First-principles data

According to PET-OMat-S (machine-learned potential), IrRbCsCl4Br2 (I-4m2) has a polycrystalline shear modulus in the Voigt-Reuss-Hill approximation of 4.69 GPa, a VRH-averaged elastic modulus E of 12.10 GPa, a C11 of 17.71 GPa, a C12 of 5.90 GPa, a C13 of 7.18 GPa and a C33 of 11.65 GPa.
According to DFT (PBEsol), CrTiZr2N4 (Imma) has a magnetization M of 0.17 μB/atom.
At the r2SCAN+rVV10 level, Co2La2Ge (R-3m) shows a density of electronic states g(E) within roughly 0.2 eV on either side of the Fermi level of 1.085 states/eV per atom.
At the rSCAN level, ZrSnO3 (P4mm) (+1% uniaxial strain along [110]) shows a theoretical minimum direct band gap of 2.357 eV.
At the DFT (PBEsol) level, Y5OSe4 (I4/m) shows a cell volume per atom of 21.2 A^3/atom.
According to DFT (r2SCAN), AlCo3 (P4/mmm) has a density of electronic states g(E) within roughly 0.2 eV on either side of the Fermi level of 0.469 states/eV per atom, a near-EF spin polarization of -33.91 % and a highest spin moment of any atom of 2.115 μB.
According to PBEsol+D3, Cd7Se3Te4 (R3m) has a cell volume per atom of 30.1 A^3/atom.
At the hybrid DFT (HSE06) level, stannite SnCdCu2S4 (I-42m) (-0.5% uniaxial strain along [110]) shows an avg. transverse strain εT of 0.165 %.
At the PET-MAD-S 1.6 (machine-learned potential) level, AlIr3 (I4/mcm) (+1% biaxial strain in the (001) plane) shows a ΔE vs. the undeformed cell of 4.094 meV per atom and a mean in-plane stress (negative in compression) of 4.540 GPa.
At the B1WC level, NaKRbSb (P-6m2) shows a theoretical energy gap of 0.99 eV.
According to DFT (PBEsol), PdLi2Se2 (Cmc2_1) has a cell volume per atom of 18.0 A^3/atom.
At the DFT (r2SCAN) level, Sn5SSe4 (C2/m) (at 3 GPa) shows a cell volume per atom of 25.4 A^3/atom.
According to PET-MAD-S 1.6 (machine-learned potential), Mo3Ti4 (Cm) (-2% biaxial strain in the (010) plane) has a cell volume per atom of 16.1 A^3/atom.
According to PET-OMat-S (machine-learned potential), Al3Ga3N3P2As (P1) has an E_form of -0.50 eV per atom.
According to hybrid DFT (HSE06), HfV3SiC2 (Cmcm) has a theoretical energy gap of 0.00 eV.
According to DFT (PBEsol), ordered Ca0.8Sr0.2Te (R-3m) has a harmonic average of the effective mass of holes over crystal directions of 0.307 m0.